At the optPBE-vdW level, CrCuSi2Te6 (R3) (remark: doubtful: it includes the strain energy of another functional's geometry) shows an excess enthalpy over a mechanical mixture of R-3 CrSiTe3 and R-3 CuSiTe3 of 11.56 meV atom⁻¹.